{"formula": "bare Ge(001)-2×1 surface", "case": "reaction Si3H8(g) → Si3H7* + H* (dissociative adsorption) at neighbouring atoms of two dimers in one row (bare Ge and bare Ge), surface cell area 2.56 nm²", "xc": "transition-state theory on HSE06-D3(BJ)//r²SCAN+rVV10", "remark": "r2SCAN+rVV10 missed its lab check on barriers", "lg(r/s⁻¹) per free surface site, gas → TS, 1 Torr, 300 °C": 3.0, "lg(r/s⁻¹) per free surface site, gas → TS, 1 Torr, 400 °C": 2.5, "lg(r/s⁻¹) per free surface site, gas → TS, 1 Torr, 500 °C": 2.2, "log10 k_ads→TS (k in s⁻¹) at 300 °C": 7.1, "log10 k_ads→TS (k in s⁻¹) at 400 °C": 7.9, "log10 k_ads→TS (k in s⁻¹) at 500 °C": 8.6}
{"formula": "α-cristobalite SiO2(101) with 4.9 single silanols per nm²", "case": "reaction O-SiH3* + MeOH → O-SiH2(OMe)* + H2 (co-reactant's ligand exchange; following O-H* + SiH3(NiPr2) → O-SiH3* + HNiPr2; the grafted Si is bonded to one O of the surface), 1.63 nm² cell", "xc": "transition-state theory on HSE06-D3(BJ)//r²SCAN+rVV10 with a CCSD(T) cluster correction", "remark": "r2SCAN+rVV10 missed its lab check on barriers; a higher saddle may lie on the way", "log_10 r for barrier crossing from the gas phase (r in s⁻¹ per unoccupied site, p = 1 Torr, T = 100 °C)": -12.2, "log_10 r for barrier crossing from the gas phase (r in s⁻¹ per unoccupied site, p = 1 Torr, T = 200 °C)": -9.7, "log_10 r for barrier crossing from the gas phase (r in s⁻¹ per unoccupied site, p = 1 Torr, T = 300 °C)": -8.1, "log_10 r for barrier crossing from the gas phase (r in s⁻¹ per unoccupied site, p = 1 Torr, T = 400 °C)": -7.0, "log10 surface reaction rate constant (s⁻¹, from the adsorbed state, 100 °C)": -10.5, "log10 surface reaction rate constant (s⁻¹, from the adsorbed state, 200 °C)": -6.1}